Simulation summary

When an O atom (bonded to 1 In, 1 Ga and 2 Zn; 3.90 Å from the defect) at interstitial H (charge -1; as a hydroxyl; nearest metals Ga at 2.6 Å, Ga at 2.6 Å, Ga at 2.8 Å, Ga at 3.4 Å and Zn at 3.4 Å) in amorphous In-Ga-Zn oxide (In:Ga:Zn = 2:3:1) is calculated with r2SCAN meta-GGA (remark: not checked against measurements; a learned potential made the glass; it may ionize in a larger cell; metals trap two of the electrons, and in HSE06 such forms are almost never as stable as charge +1; without the cell's charged background, about 0.2 eV higher per unit of positive charge; with the core hole its sign may differ), the initial-state chemical shift of the O 1s binding energy from its mean in the defect-free film is -0.16 eV and the O 1s binding energy shift in the initial-state approximation, relative to the same atom without the defect is -0.02 eV.

When an O atom (neighbours Ga at 1.88 Å (which has 4 O), Ga at 1.91 Å (4 O), Zn at 1.91 Å (3 O); 2.35 Å from the defect) at an O vacancy (charge +2; the missing O was bonded to 1 Ga and 3 Zn; nearest metals Ga at 2.1 Å, Zn at 2.2 Å, Zn at 2.3 Å, Zn at 2.4 Å and Zn at 3.7 Å) in amorphous gallium zinc oxide with an atomic Ga:Zn ratio of 1:1 is calculated with r2SCAN meta-GGA (remark: not checked against measurements; a learned potential made the glass; without the cell's charged background, about 0.2 eV higher per unit of positive charge; with the core hole its sign may differ), the initial-state chemical shift of the O 1s binding energy from its mean in the defect-free film is 0.83 eV and the O 1s binding energy shift in the initial-state approximation, relative to the same atom without the defect is 1.35 eV.